- ZrVAl [Imma]: r2SCAN on-site magnetic moment m_Zr 0.20 Bohr magnetons
- K<sub>2</sub>TlUBr<sub>6</sub> [C2/m]: HSE06 calculated E<sub>g</sub> 2.9 eV
- lead(IV) oxide [P2<sub>1</sub>/m]: r2SCAN+rVV10 ΔH<sub>f</sub> -0.9 eV atom⁻¹; vs measured: PbO2 (tetragonal, P42/mnm): formation enthalpy = -277 kJ/mol, or -0.957 eV/atom
- C<sub>16</sub>H<sub>24</sub>N<sub>6</sub>O<sub>6</sub>S<sub>2</sub> [P-1]: r2SCAN + SOC spin splitting ΔE<sub>VB</sub> 0.00 meV, spin-splitting parameter α of the valence band 0.00 eV Å, magnitude of the conduction-band spin splitting 0.00 meV, linear spin-splitting coefficient of the conduction band 0.00 eV Å
- Ti<sub>4</sub>CrRh<sub>3</sub> [P4/mmm]: r2SCAN bulk modulus K 184 GPa
- SrPt4Zn8 [I4/mmm]: r2SCAN main component V<sub>zz</sub> of the EFG tensor at Sr 4.74 ×10²¹ V/m², EFG asymmetry (Sr) 0.00, absolute value of eQV_zz/h at the strontium nucleus 34.9 MHz, highest Sr NQR frequency 5.82 MHz
- Cs<sub>5</sub>CdNi<sub>4</sub>F<sub>15</sub> [P6<sub>3</sub>/mmc]: r2SCAN+U number of 2p electrons per fluorine atom in filled states 5.8, occupied F 2p band center relative to the valence band maximum -2.39 eV
- ScNiPdZn [F-43m]: r2SCAN mean net atomic charge of Sc from Bader analysis 1.59 e, mean net atomic charge of Ni from Bader analysis -0.62 e, mean net atomic charge of Pd from Bader analysis -1.04 e, mean net atomic charge of Zn from Bader analysis 0.08 e
- NaY2IrO6 [P21/c]: r2SCAN shortest Ir–O bond length 1.93 Å, shortest Na–O bond length 2.20 Å, shortest Y–O bond length 2.22 Å
- Ag<sub>7</sub>PbF<sub>12</sub> [Cm]: r2SCAN N(E<sub>F</sub>) including spin-orbit coupling 0.24 per eV per atom
- Tl3Sr2PaO6 [C2/m]: r2SCAN hole effective mass at 7° from the normal to the ab plane 0.86 m₀, m<sub>h</sub>* along b 0.94 m₀, valence-band hole effective mass at an angle of 7° to a 2.7 m₀
- Ti4Fe3Ni [Pmmm]: r2SCAN density of electronic states at ε<sub>F</sub> 0.54 per eV per atom